Simulation summary

TS of the protolysis Ta(CH3)Cl2I2(g) + HI(g) → TaCl2I3(g) + CH4(g), on the singlet potential energy surface | ωB97X-D3(BJ) | bond-forming H···C distance 1.75 angstrom | Mayer bond order between the bond-forming H and C atoms 0.12
transition state of the gas-phase protolysis Rh(EtCp)(cod) + HCOOH → Rh(HCOO)(cod) + EtCpH, singlet path; EtCpH: 1-ethylcyclopentadiene, cod: 1,5-cyclooctadiene | ωB97X-D3(BJ) | bond-forming H···C distance 1.41 angstrom | Mayer bond order between the bond-forming H and C atoms 0.43
encounter complex in the gas-phase protolytic reaction of Al(CH3)3 with CH3SH yielding Al(CH3S)(CH3)2 and CH4, spin multiplicity 1 | ωB97X-D3(BJ) | H–C separation for the bond created by the reaction 3.26 angstrom | Mayer bond order of the H–C bond formed in the reaction 0.00
encounter complex in the gas-phase protolytic reaction of Sn(CH3O)2(CH3)2 with CH3OH yielding Sn(CH3O)3(CH3) and CH4, spin multiplicity 1 | ωB97X-D3(BJ) | H–C separation for the bond created by the reaction 3.41 angstrom | Mayer bond order of the H–C bond formed in the reaction 0.00